Computed values

Task: estimate the rev-vdW-DF2 with HSE06 band edges result for Ta-site Ca (CaTa) in LiNbO3-type LiTaO₃ (using elemental reference phases for the atomic chemical potentials) (remark: not checked against measurements).
Answer: formation energy with the Fermi level at midgap 4.36 eV and energetically most favorable charge state, Fermi level halfway between VBM and CBM -3 e

Task: estimate the rev-vdW-DF2 with HSE06 band edges result for Se-site Sn (SnSe) in cubic ordered Mg₀.₁₂₅Zn₀.₈₇₅Se in F4̄3m, cubic (ordered-alloy host, Wyckoff position 16e, coordinated by 4 Zn atoms (mean bond length 2.47 Å), elemental reservoirs) (remark: not checked against measurements).
Answer: formation energy with the Fermi level at midgap 3.76 eV and energetically most favorable charge state, Fermi level halfway between VBM and CBM 0.00 e

Task: estimate the rev-vdW-DF2 with HSE06 band edges result for Sn on Sb's site in Al8SbAs7 in F-43m (an ordered alloy, with the pure elements as reservoirs) (remark: not checked against measurements).
Answer: formation energy with the Fermi level at midgap 1.54 eV and energetically most favorable charge state, Fermi level halfway between VBM and CBM -1 e

Task: estimate the HSE06 result for Sb-site Si (SiSb) in tetragonal ordered Ga₀.₅Al₀.₅Sb in P4̄m2, tetragonal (chemically ordered alloy, elemental reservoirs (Δμ_i = 0 for all species)) (remark: not checked against measurements).
Answer: formation energy with the Fermi level at midgap 0.80 eV, energetically most favorable charge state, Fermi level halfway between VBM and CBM -1 e and formation energy (charge -1, Fermi level at VBM) 1.35 eV

Q: What does HSE06 give for Pd at an interstitial site (Pdᵢ) in α-Ga₂O₃ (using elemental reference phases for the atomic chemical potentials) (remark: a lower state may be missing; a hybrid suits this metal reservoir poorly; not checked against measurements)?
A: The formation energy with the Fermi level at midgap is 4.27 eV, the energetically most favorable charge state, Fermi level halfway between VBM and CBM is 2 e, the formation energy (charge +3, Fermi level at VBM) is -2.33 eV, the formation energy (charge +2, Fermi level at VBM) is -0.37 eV, the formation energy (charge +1, Fermi level at VBM) is 2.93 eV and the formation energy (charge 0, Fermi level at VBM) is 6.60 eV.

Task: estimate the r2SCAN+rVV10 with HSE06 band edges result for Ni at an interstitial site (Niᵢ) in tetragonal ordered AlSb₀.₅As₀.₅ in P4̄m2, tetragonal (chemically ordered alloy, elemental reservoirs (Δμ_i = 0 for all species)) (remark: a lower state may be missing; not checked against measurements).
Answer: formation energy with the Fermi level at midgap 1.19 eV and energetically most favorable charge state, Fermi level halfway between VBM and CBM 0.00 e

Task: estimate the HSE06 result for Pb on Zn's site in Zn4SeS3 in P-43m (an ordered alloy, with the pure elements as reservoirs) (remark: not checked against measurements).
Answer: formation energy with the Fermi level at midgap 2.33 eV, energetically most favorable charge state, Fermi level halfway between VBM and CBM 0.00 e, formation energy (charge +2, Fermi level at VBM) 0.71 eV, formation energy (charge +1, Fermi level at VBM) 1.32 eV and formation energy (charge 0, Fermi level at VBM) 2.33 eV

Q: What does rev-vdW-DF2 with HSE06 band edges give for Gd on Ta's site in Aurivillius-phase SrBi2Ta2O9 in Cmc21 (with the pure elements as reservoirs) (remark: not converged with the cell's size; the guest's 4f shell is frozen; not checked against measurements)?
A: The formation energy with the Fermi level at midgap is 2.46 eV and the energetically most favorable charge state, Fermi level halfway between VBM and CBM is -2 e.

Q: What does rev-vdW-DF2 with HSE06 band edges give for interstitial Mo in BiSbTe3 in P2/m (an ordered alloy, with the pure elements as reservoirs) (remark: an unsure finite-size correction; a lower state may be missing; not checked against measurements)?
A: The formation energy with the Fermi level at midgap is 2.08 eV and the energetically most favorable charge state, Fermi level halfway between VBM and CBM is 1 e.

Q: What does rev-vdW-DF2 with HSE06 band edges give for Mg-site Ba (BaMg) in orthorhombic ordered Mg₀.₅Zn₀.₅O in Pmc2₁, orthorhombic (chemically ordered alloy, elemental reservoirs (Δμ_i = 0 for all species)) (remark: not converged with the cell's size; not checked against measurements)?
A: The formation energy with the Fermi level at midgap is 1.68 eV and the energetically most favorable charge state, Fermi level halfway between VBM and CBM is 0.00 e.

Q: What does rev-vdW-DF2 with HSE06 band edges give for interstitial Li in InAl3As4 in P-43m (an ordered alloy, with the pure elements as reservoirs) (remark: a lower state may be missing; not checked against measurements)?
A: The formation energy with the Fermi level at midgap is -0.40 eV and the energetically most favorable charge state, Fermi level halfway between VBM and CBM is 1 e.

Q: What does rev-vdW-DF2 with HSE06 band edges give for Ti-site Fe (FeTi) in rutile (TiO₂) (using elemental reference phases for the atomic chemical potentials) (remark: not checked against measurements)?
A: The formation energy with the Fermi level at midgap is 5.96 eV and the energetically most favorable charge state, Fermi level halfway between VBM and CBM is -1 e.

Q: What does r2SCAN with HSE06 band edges give for Sn on Al's site in InAl3P4 in P-43m (an ordered alloy, with the pure elements as reservoirs) (remark: not checked against measurements)?
A: The formation energy with the Fermi level at midgap is 1.46 eV and the energetically most favorable charge state, Fermi level halfway between VBM and CBM is 1 e.

Q: What does r2SCAN+rVV10 with HSE06 band edges give for Mg-site Sb (SbMg) in tetragonal ordered Mg₀.₅Zn₀.₅Se in P4̄m2, tetragonal (chemically ordered alloy, elemental reservoirs (Δμ_i = 0 for all species)) (remark: not checked against measurements)?
A: The formation energy with the Fermi level at midgap is 3.79 eV and the energetically most favorable charge state, Fermi level halfway between VBM and CBM is 1 e.

Task: estimate the r2SCAN with HSE06 band edges result for Zr-site Cr (CrZr) in ordered Hf₀.₅Zr₀.₅O₂ in Cmmm, orthorhombic (using elemental reference phases for the atomic chemical potentials) (remark: not checked against measurements).
Answer: formation energy with the Fermi level at midgap 4.66 eV and energetically most favorable charge state, Fermi level halfway between VBM and CBM -1 e

Task: estimate the rev-vdW-DF2 with HSE06 band edges result for W at an interstitial site (Wᵢ) in B-Nb₂O₅ (using elemental reference phases for the atomic chemical potentials) (remark: a lower state may be missing; an unsure finite-size correction; the guest may have taken a host atom's site; not checked against measurements).
Answer: formation energy with the Fermi level at midgap -4.73 eV and energetically most favorable charge state, Fermi level halfway between VBM and CBM 6 e